Calculated properties

Q: What does PBEsol ΔSCF on r2SCAN geometries give for an N atom (bonded to 1 Al at 1.99 Å and 5 Ta at 2.19 to 2.28 Å; in the electrode's outer plane) in a stack of TaN(001)/a-Al₂O₃/TaN(001) MIM structure with 4.8 added oxygen atoms per nm² (remark: atoms' shifts narrowly missed their lab check; one small model of the interface; the stack has a lower, rebuilt form)?
A: The N 1s XPS peak position in binding energy (E_F = 0, calibrated to one measured peak) is 397.97 eV, the N 1s BE shift vs. the electrode-interior average is -0.46 eV, the initial-state shift ΔE_B of the N 1s level relative to its mean in the interior of the electrode is -0.61 eV and the final-state relaxation contribution to the N 1s binding-energy shift with respect to the average line inside the electrode is 0.15 eV.

Q: What does rev-vdW-DF2 on r2SCAN+rVV10 geometries give for the reaction Hf-O + H2 → Hf-H + H-O of one molecule with one Hf-O bond in non-crystalline HfO₂ (for one 1.92 Å Hf–O bond chosen for its low-energy transition state, attacked Hf coordinated by 7 O, leaving O by 2 Hf, Hf–O–Hf angle 113°) (remark: barely checked against measurements; a learned potential made the glass; other bonds change too; probably about 0.2 eV too low, to judge by coupled cluster on molecules; the search is unsure in glasses with a metal; the attacked bond doesn't fully break; a higher saddle may lie on the way)?
A: The energy of the transition state with respect to the separated reactants (free molecule and glass) is 0.70 eV and the activation energy E_a from the lowest-energy pre-reaction state at the bond is 0.67 eV.

Q: What does r2SCAN meta-GGA give for interfacial B in the Cu(111)/N-TiN(111) coincidence interface (N-terminated TiN) (interfacial solute density of one atom per 0.66 nm², 4:3 surface cells in coincidence at 30°, TiN side strained by -2.4% and -2.4%) (remark: not checked against measurements; an idealized interface, with no sites tried inside the TiN)?
A: The free-surface segregation energy (interstitial, bulk Cu reference, solute on the Cu fracture face, negative = binding) is -0.35 eV.

Task: estimate the a mean-field microkinetic model on r2SCAN+rVV10//rev-vdW-DF2 (worse than guessing on published processes) result for thermal ALD of Mo on Mo(110) from MoO2Br2, then N2H4 (doses: 10 Pa for 2 s then 100 Pa for 10 s, with 5 s purges) (remark: this model missed its lab check; saturation is unsure, as dense layers rebuild the surface; no growth of Mo, with solid MoN favoured; that may be false, as this functional puts deposition too far uphill; not yet steady).
Answer: net Mo loading per cycle at T = 100 °C 0.00 atoms/nm²

Task: estimate the HSE06 hybrid DFT result for a titanium–oxygen divacancy in rutile TiO₂ in P4₂/mnm, tetragonal (charge -1, spin 1/2, about C1 symmetry, nucleus: Ti with 6 O at 1.75 to 2.14 Å, 1.98 Å from the atom with the most spin) (remark: this charge is never the stable one).
Answer: ⁴⁷Ti isotropic hyperfine coupling constant 4.40 MHz, dipolar hyperfine constant T for ⁴⁷Ti (A∥ = a_iso + 2T) 0.23 MHz, e²qQ/h of ⁴⁷Ti 24.1 MHz, asymmetry parameter of the electric-field-gradient (EFG) tensor 0.84, ∫(ρ↑ − ρ↓) dV over the atom's Voronoi cell -0.024 electrons and integrated s spin density inside the atomic PAW sphere -0.002 electrons

Q: What does rev-vdW-DF2//r2SCAN+rVV10 give for the reaction S(surface) + O2(g) → 2 O(surface) + 1/2 S2(g) on one-layer-thick MoS₂ with 0.7 × 10¹⁴ S atoms/cm² each replaced by 2 O (1.40 nm^2 surface supercell) (remark: not checked against measurements)?
A: The average ΔE of reaction over the coverage range from zero to the present coverage is -1.10 eV.

Q: What does r2SCAN+rVV10 give for aniline adsorbed on low-cristobalite SiO₂(101) carrying 4.9 single (non-geminal) silanols per nm² (simulation cell cross-section 1.63 nm²)?
A: The μ_cell(after adsorption) − μ_cell(before adsorption), positive for the positive end outward is 0.36 e Å, the vibrational zero-point term in the adsorption energy is 0.05 eV and the adsorption entropy ΔS_ads at 250 °C and 1 bar, harmonic approximation is -177 J/(mol K).

Task: estimate the PBE0-D3(BJ)//ωB97X-D3(BJ) result for the gas-phase dissociation Ru(EtCp)Et(CO)2 → RuEt(CO)2 + EtCp (remark: not checked against measurements).
Answer: bond dissociation energy (BDE) at 0 K 3.63 eV

Q: What does r2SCAN + Boltzmann transport give for fcc Rh(111) surface with one Si adatom per surface cell (slab cell with in-plane area A = 100 Å^2) (remark: this method missed its lab check)?
A: The non-specularity 1 − p of electron scattering (0 if specular) is 0.754, the (ρ_film − ρ_0)·t/2 for a thick film with two identical surfaces is 3.91 μΩ cm nm, the diffuse scattering cross-section per defect, σ_diff is 12.0 Å² and the defect-induced increase in the resistivity-thickness product, scaled to a defect density of 1 nm⁻² is 0.62 μΩ cm nm.

Q: What does RPBE//rev-vdW-DF2 give for the surface reaction SiH₂Cl₂* → SiHCl₂* + H* on the Si-terminated MnP-type RhSi(011) surface (axes b < a < c) (remark: the reactant is unbound in this method, so this means little)?
A: The activation energy from the adsorbed reactant is 0.04 eV.

Q: What does r2SCAN meta-GGA give for an O atom (bonded to 3 In and 1 Ga; to 2 In and 1 Ga without the defect; 2.51 Å from the defect) at interstitial H (charge -1; as H on metal; nearest metals In at 1.9 Å, In at 2.0 Å, Ga at 2.8 Å, Ga at 3.0 Å and In at 3.5 Å) in amorphous oxide with a metal composition of In:Ga:Zn = 3:2:1 (remark: not checked against measurements; a learned potential made the glass; the structure isn't a minimum in HSE06; usually not the lowest form at this charge; without the cell's charged background, about 0.2 eV higher per unit of positive charge; with the core hole its sign may differ)?
A: The O 1s BE shift (initial state only) vs. mean O BE of the defect-free film is 0.22 eV and the O 1s BE shift (initial state only, same atom, defective minus pristine) is 0.03 eV.

Task: estimate the HSE06 hybrid DFT result for N_O+F near the a-SiO₂/a-InGaZnO₄ interface (model 2) (6.4 Å into the a-InGaZnO₄ from interface 1) (remark: one site in one model; a metastable level; the glass itself may hold the carrier; includes a wider rearrangement of the stack; its depth differs with its charge; this method missed its lab check).
Answer: thermodynamic transition level ε(0/-1) relative to the valence band maximum of amorphous InGaZnO₄ 2.00 eV

Q: What does transition-state theory on HSE06-D3(BJ)//r2SCAN+rVV10 give for the reaction PH* → P* + H* (decomposition of an adsorbed fragment; the group's H moves to a surface Si atom that is two bonds from its site) bridging the two atoms of one dimer (Si and Si) on otherwise clean Si(001)-2×1 (2.36 nm² cell) (remark: r2SCAN+rVV10 missed its lab check on barriers; the path was followed in a higher electronic state)?
A: The log10(k/s⁻¹) at 400 °C is 5.2, the log10(k/s⁻¹) at 600 °C is 6.9, the log10(k/s⁻¹) at 800 °C is 8.1 and the log10(k/s⁻¹) at 1000 °C is 8.8.

Q: What does optB88-vdW//rev-vdW-DF2 give for SiH₂Cl₂* → SiH₂Cl* + Cl* on Si-terminated C54-TiSi₂(111) with 8.8 Br/nm² preadsorbed (cell cross-section 1.36 nm^2) (remark: the same calculation in rev-vdW-DF2 missed its lab check on clean surfaces' barriers; the surface itself rearranges; the layer rearranges into a lower form than its reference; the layer has a lower arrangement that the search missed; counts from the reactant's rearranged layer; the top may be too high, as its layer is in a higher form than the reactant's; the search may have missed a lower arrangement of the layer; may include a further rebuilding of the surface; the layer is metastable; only an estimate, as no saddle converged)?
A: The activation energy from the adsorbed reactant is 2.98 eV.

Q: What does r2SCAN + SOC + Boltzmann transport with a constant relaxation time give for Li₂PdSb in F4̄3m, cubic (after r2SCAN structural relaxation) (remark: the same calculation in r2SCAN missed its lab check on Hall coefficients for a constant mean free path)?
A: The initial slope dρ_H/dB of the ordinary Hall resistivity at 295 K (negative if electron-like) is 2.20 ×10⁻¹⁰ m³/C.

Q: What does GGA-PBEsol give for the band of the Si-H stretch of SiH bonded to three C (one mode per cell) at the reacting site before the step H* + H* → H2(g) (at an atom of a step's edge and the lower terrace's nearest (C-H and Si-H); with very narrow terraces) on H-passivated 4H-SiC(0001) with single-bilayer steps (supercell cross-section 2.6 nm²) (remark: not checked against measurements; rough, from few k-points)?
A: The infrared band strength per cell, summed over the two in-plane axes is 9.8 km/mol.